1. NbWGeSi3 [Amm2], neutral silicon monovacancy (V_Si) (next to 3 Ge, 3 Nb, 2 Si and 2 W), 36-atom cell, from the pure elements: DFT-PBEsol energy of formation 3.04 eV
2. LiGaO2 [I41/amd], (0 0 1)-oriented surface, 4.3 Å film: DFT-PBEsol computed E_gap 0.91 eV [expt.: bulk LiGaO2 (orthorhombic, Pna21): band gap = 5.6 eV]
3. PtAgCu2 [Pmm2], (110) surface, 8.8 Å film: DFT-r2SCAN E_vac − EF 4.87 eV
4. Ga3Al2P4As [R3m]: DFT-PBE (remark: doubtful) electron band mass 0.12 m_0
5. Al5GaAs6 [P31m]: GFN1-xTB (tight binding) compression modulus 65 GPa
6. CdZn5S4Se2 [Cm]: PBE+D3(BJ) electron band mass 0.14 m_0
7. VGe3 [Pm-3n], neutral V vacancy, 32-atom cell: DFT-PBEsol electronic density of states near the Fermi level (within about 0.4 eV) 0.674 states/eV per atom, degree of spin polarisation around EF -10.22 %, total magnetization of the cell 10.09 μ_B, maximum atom-resolved spin moment 1.457 μ_B
8. TiWO4 [P-421m], (100) surface, 9.6 Å film: DFT-PBE density of states at the Fermi level 0.367 states/eV per atom
9. CuAu-ordered AlGaN2: revPBE Debye temperature (elastic) 708.8 K
10. HgCdSTe [R3m]: Stillinger-Weber (force field) atomic volume 29.0 Å³ per atom
11. SnGe [F-43m], neutral tin-on-germanium antisite (Sn_Ge), 32-atom cell: DFT-PBE electronic density of states near the Fermi level (within about 0.4 eV) 0.071 states/eV per atom
12. GeSiO4 [P21/c], (0 1 0)-oriented surface, 6.6 Å film: DFT-PBEsol ionization potential 8.48 eV
13. antiperovskite Sc3InN [Pm-3m]: SevenNet-l3i5 (machine-learned potential) compression modulus 92 GPa
14. MgZn4Se3Te2 [Cm], As substituting for Se (next to 4 Zn), 6.67% As: DFT-r2SCAN lattice constant a 13.86 Å, unit-cell edge length b 4.160 Å, unit cell dimension c 10.24 Å, average bond length at the dopant site (4 nearest neighbors) 2.400 Å, lattice volume change on a per-atom basis -0.116 %
15. CuMnSb [I-4m2], substitutional cadmium impurity at the antimony site (Cd_Sb), 1 in 8: DFT-PBEsol lattice constant a 4.246 Å, unit cell dimension c 5.891 Å, average bond length at the dopant site (4 nearest neighbors) 2.605 Å, lattice volume change on a per-atom basis -0.688 %
16. Au [Im-3m], (1 1 0)-oriented surface, 4.6 Å film: DFT-PBEsol surface energy per unit area 1.07 J/m^2 [expt.: Au (Fm-3m): mean surface energy = 1.4 J/m² (solid-vapor)]